Simulation summary

ordered GeTe0.5S0.5, 2D slab
functional: SevenNet-0 (machine-learned potential)
alloy formation energy referenced to the corresponding GeTe and GeS sheets: 24.85 meV atom⁻¹